Computed values

a-HfO2 (6.7 OH/nm²), reaction [C4H10O3P]H* + Hf(NEtMe)4 → [C4H10O3P]Hf(NEtMe)3* + HNEtMe (Hf(NEtMe)4 = tetrakis(ethylmethylamido)hafnium) at a full inhibitor layer of butylphosphonic acid (bound by BuPO3H2 + OH* → PC4H10O3* + H2O; 3.3 per nm²), 1.19 nm² surface unit cell by HSE06-D3(BJ)//r²SCAN+rVV10 (remark: not checked against measurements; from a constrained structure, not a true saddle; one patch of a glass that a learned potential made) => transition-state level, with the zero of energy at the separated reactants -0.29 eV, activation barrier relative to the adsorbed state 0.53 eV
the gas-phase protolysis Ti(N(CH3)2)4 + NH3 → Ti(N(CH3)2)3(NH2) + HN(CH3)2 by r²SCAN-D4//ωB97X-D3(BJ) (remark: the same calculation in ωB97M-V missed its lab check on transition metals' reaction enthalpies) => ΔH of reaction at 298 K 13.4 kJ/mol
gas-phase reaction HfCl3(OEt) → HfCl3 + OEt by PBE0-D3(BJ) (remark: not checked against measurements) => BDE_298 493.2 kJ/mol, reaction entropy at 298 K and 1 bar 175 J/(mol K)
the gas-phase dissociative electron attachment e⁻ + Zr(OtBu)2 → Zr(OtBu)⁻ + OtBu by ωB97M-V//ωB97X-D3(BJ) (remark: not checked against measurements; spin-contaminated) => thermochemical onset at 0 K 4.67 eV
gas-phase reaction GaF2(OH) → GaF2 + OH by r²SCAN-D4//PBE0-D3(BJ) (remark: not checked against measurements) => BDE_298 398.4 kJ/mol
amorphous In-Zn-O with In:Zn = 1:5, In atom (neighbours O at 2.08, 2.17, 2.18, 2.23, 2.26 and 2.31 Å; nearest metal Zn at 2.85 Å; 4.32 Å from the defect) at an O vacancy (charge +1; the missing O was bonded to 2 In and 2 Zn; nearest metals Zn at 2.0 Å, In at 2.3 Å, Zn at 2.5 Å, In at 2.9 Å and Zn at 3.3 Å) by HSE06 on r²SCAN geometries (remark: a learned potential made the glass; it may ionize in a larger cell; this form is never the stable one in HSE06) => s-like net spin within the atom's PAW radius 0.007 electrons, p-projected spin density integrated over the atomic PAW sphere 0.002 electrons, d-projected spin population within the atomic PAW sphere 0.000 electrons
low quartz (SiO2), (V_Si–V_O) defect complex, charge -1, spin 1/2, about C1 symmetry, nucleus: Si with 4 O at 1.60 to 1.65 Å, 3.74 Å from the atom with the most spin by PBEsol on HSE06 geometries (remark: the isotropic part lacks core polarization) => isotropic hyperfine constant a(²⁹Si) 6.72 MHz, axial spin-dipolar term b of the ²⁹Si A-tensor (A∥ = a_iso + 2b) -3.32 MHz
reconstructed fluorinated rutile TiO2(110) surface with terminal and bridging F, after adsorption of 1.7 HF/nm², surface unit cell of 1.15 nm² by r²SCAN+rVV10 (remark: a rebuilt layer, which a real surface needn't reach; sensitive to the slab's thickness) => mean net Bader charge before modification, lifted surface Ti atoms bonded to 1 added F atoms 2.41 e, Bader charge after modification (mean), lifted surface Ti bonded to 1 added F 2.51 e, mean length of the intact back bonds to F, O before the modification (lifted surface Ti bonded to 1 F of the added atoms) 1.974 Å, mean length of the intact back bonds to F, O after the modification (lifted surface Ti bonded to 1 F of the added atoms) 1.972 Å
zinc-blende SiGe (F-43m), S on Si's site, an ordered alloy, in its lowest form at each charge by DFT-HSE06 (remark: not checked against measurements) => V_rel (q = 0) 4.2 Å³, slope of the defect formation energy versus biaxial strain in the (001) plane (tensile positive) for charge state 0 -29 meV/%, ∂E_form/∂ε for [110] uniaxial loading with free lateral relaxation, tensile strain positive, charge 0 -14 meV/%
ZrO2:Sc (Pca2₁, 18.8% cation-site substitution, 4.69% of O sites vacant for charge balance), cell and ions relaxed to zero stress, single Zr26Sc6O61 SQS cell, single-domain state, 1 along the long axis, 3 along P measured from the fluorite phase by DFT-PBEsol (remark: not checked against measurements; a more distorted form of the stress-free polar phase is lower) => elastic modulus C11 297 GPa, elastic modulus C22 366 GPa, elastic modulus C33 379 GPa, elastic modulus C23 126 GPa, elastic modulus C13 103 GPa, elastic modulus C12 137 GPa
H-covered GaN(0001), neutral Mg atom on Ga's site, H on three top atoms in four, 1.05 nm² cell by HSE06-D3(BJ)//r²SCAN+rVV10 (remark: r2SCAN+rVV10 missed its lab check; includes a rearrangement of the surface; other bonds change too; the polar slab has an unscreened field) => segregation energy from the fifth atomic layer to the top atomic layer (a covered site) (negative if favourable) -1.26 eV
gas-phase dissociative ionization e⁻ + IrCp(NCMe) → Ir(NCMe) + Cp⁺ + 2 e⁻, NCMe: acetonitrile by B2GP-PLYP-D3(BJ)//ωB97X-D3(BJ) (remark: not checked against measurements) => thermochemical onset at 0 K 11.82 eV